Simulation summary

Within r2SCAN+rVV10, the band of the O-H stretch of weakly hydrogen-bonded OH bonded to Si (the higher in wavenumber of 2 such; one mode per cell) at the reacting site before the step O-HfBr3* + NH3 → O-HfBr2(NH2)* + HBr (earlier: HfBr4 binds at O-H and loses Br as HBr) on α-cristobalite SiO2(101) surface with 4.9 single silanol groups per nm² (1.6 nm² cell) (remark: not checked against measurements) is found to have an IIR per cell (E ⊥ surface) of 2.5 km/mol.
Within r2SCAN+rVV10, the band of the bend of OH bonded to Si (3 modes per cell) at the reacting site before the step O-H* + HfCl4 → O-HfCl3* + HCl on β-Si3N4(0001) (OH: 6.0 nm⁻², NH: 6.0 nm⁻²) (1.5 nm² cell) (remark: not checked against measurements) is found to have an IIR per cell (E ⊥ surface) of 77 km/mol.
The band of the symmetric Si-H stretch of SiH2 bonded to two Si (one mode per cell) at the reacting site after the step Si2H6(g) → Si2H5* + H* (at the two atoms of one dimer (bare Si and bare Si)) on Si(001)-2×1 with all other surface sites capped by H (2.4 nm² cell) was studied in r2SCAN+rVV10 (remark: not checked against measurements; the product may have lower forms), where its IIR per cell (E ⊥ surface) equals 1.6 km/mol.